First-principles data

a-SiO2 with OH:Si = 1:6 (Si36O75H6 cell), one CO2 molecule, most stable site in a single supercell, center 2.77 Å from the nearest unperturbed host atom, shortest guest–host distance d(O–H) = 2.69 Å | r²SCAN+rVV10 (remark: not checked against measurements; the glass is a bond-switching model) | solution energy (relative to the free gas, negative if bound): -0.48 eV | zero-point energy (ZPE) contribution to the energy of solution: 0.03 eV